When Cu3VSe2S2 [Cmm2] is calculated with r²SCAN, the bulk modulus B is 43 GPa.

When Rb6Li2MnW6O24·12H2O [R-3m] is calculated with r²SCAN+U+rVV10, the bulk modulus B is 41 GPa.

We ran r²SCAN+rVV10 on Ba3P2Se8 [P21/c] and found that its bulk modulus B is 33 GPa.

We ran r²SCAN+rVV10 on tetragonal yttrium magnesium antimonide (YMgSb) [I4/mmm] and found that its bulk modulus B is 67 GPa.

When tetragonal LaZn2PN4 [I-42m] is calculated with r²SCAN+rVV10, the bulk modulus B is 171 GPa.

When tetragonal strontium palladium arsenide (SrPd2As2) [I4/mmm] is calculated with r²SCAN, the bulk modulus B is 90 GPa.

When monoclinic lithium hexahydroxostannate (Li2Sn(OH)6) [P2_1/c] is calculated with r²SCAN, the bulk modulus B is 47 GPa.

We ran r²SCAN+rVV10 on orthorhombic Sr2GaPS5 [Pnma] (no spin) and found that its bulk modulus B is 37 GPa.

When tetragonal bismuth thorium telluride (BiThTe) [P4/nmm] is calculated with r²SCAN+rVV10, the bulk modulus B is 73 GPa.

We ran r²SCAN on hexagonal nickel niobium sulfide (NiNb3S6) [P6_322] and found that its bulk modulus B is 88 GPa.

When tetragonal Ti3Pd2 intermetallic [I4/mmm] is calculated with r²SCAN, the bulk modulus B is 151 GPa.

When half-Heusler HfIrBi [F-43m] is calculated with r²SCAN+rVV10, the bulk modulus B is 156 GPa.

We ran r²SCAN+rVV10 on rhombohedral SbSiTe3 [R-3] and found that its bulk modulus B is 25 GPa.

When rhombohedral magnesium zirconium trioxide (MgZrO3) [R-3] is calculated with r²SCAN, the bulk modulus B is 156 GPa.

We ran r²SCAN on monoclinic Y3CoAl3 intermetallic [C2/m] and found that its bulk modulus B is 68 GPa.

We ran r²SCAN on orthorhombic calcium cobalt oxide (Ca3Co2O7) [Cmc2_1] and found that its bulk modulus B is 158 GPa.

We ran r²SCAN on rhombohedral PbAl2Sb2O7 [R32] and found that its bulk modulus B is 67 GPa.

When hexagonal cesium telluride (Cs2Te2) [P6_3/mmc] is calculated with r²SCAN, the bulk modulus B is 9 GPa.

When orthorhombic titanium vanadium oxide (TiV2O4) [Imma] is calculated with r²SCAN+U, the bulk modulus B is 190 GPa.

When monoclinic Co(NO3)2·2H2O [P2_1/c] is calculated with r²SCAN+U, the bulk modulus B is 17 GPa.

When triclinic calcium copper vanadium oxide (CaCu2V2O8) [P-1] is calculated with r²SCAN+U, the bulk modulus B is 75 GPa.

When tetragonal Zn2PI [I-42d] is calculated with r²SCAN, the bulk modulus B is 44 GPa.

When rhombohedral sodium indium sulfide (NaInS2) [R-3m] is calculated with r²SCAN, the bulk modulus B is 53 GPa.

We ran r²SCAN+U on perovskite samarium orthochromite and found that its bulk modulus B is 201 GPa.